First-principles data

NaSbTe2 [#15]
functional: PBEsol
volume per atom: 30.8 A^3/atom